Calculated properties

We ran r²SCAN on the (110) face of tungsten mononitride (space group Pm3̄m, cubic) (6.7 Å slab) and found that its work function φ is 3.5 eV. Measurements on WN (phase not stated) find a work function of 5 eV.
When a neutral Pd-on-Cr antisite in CrPtPdNi (space group F222) (32-atom cell, from the pure elements) is calculated with GGA-PBEsol, the formation enthalpy is 0.4 eV.
When the (100) face of U₂Ir₂In (space group P4/mbm, tetragonal) (11.4 Å slab) is calculated with rVV10, the density of states N(E) averaged over approximately EF ± 0.2 eV is 2.018 states/eV per atom, the spin polarization P close to the Fermi level is 61.84 % and the maximum atom-resolved spin moment is 2.095 μB.
We ran SCAN+rVV10 on the (100) surface of NaIO3 (space group Pnma) (9.6 Å film) and found that its calculated VBM–CBM gap is 4.0 eV.
When the (111) face of Sc₆In₂N (space group Fm3̄m, cubic) (15.4 Å slab) is calculated with r²SCAN+SOC, the work function φ is 3.9 eV.
When nitrogen-site carbon (site 3 of 3) in AlB₃N₃As (space group Pm, monoclinic) (1 out of 12) is calculated with HSE, the density of states N(E) averaged over approximately EF ± 0.4 eV is 0.083 states/eV per atom.
We ran rev-vdW-DF2 on Y2PdGe2 (space group P4/mbm) and found that its density of states N(E) averaged over approximately EF ± 0.4 eV is 0.592 states/eV per atom.
We ran GGA-PBEsol on the (110) face of schreibersite (Fe₂NiP) (12.5 Å slab) and found that its magnetic moment is 1.0 μB/atom.
When the (101) face of tetragonal rutile vanadium(IV) oxide (4.8 Å slab) is calculated with HSE (remark: doubtful), the EA is 4.8 eV.
When MgSc2SnO6 (space group P-3m1) is calculated with LDA (remark: doubtful: it includes the strain energy of another functional's geometry), the formation energy is -2.9 eV/atom.
We ran optB88-vdW on the (100) face of Ti₂CuH₂ (space group I4/mmm, tetragonal) (4.7 Å slab) and found that its density of states N(E) averaged over approximately EF ± 0.2 eV is 0.867 states/eV per atom.
When iron-site ruthenium in L12 Ni₃Fe (space group Pm3̄m, cubic) (1 out of 8) is calculated with r²SCAN, the density of states N(E) averaged over approximately EF ± 0.4 eV is 0.652 states/eV per atom, the spin polarization P close to the Fermi level is -55.87 %, the total spin moment per cell is 41.64 μB and the maximum atom-resolved spin moment is 3.244 μB.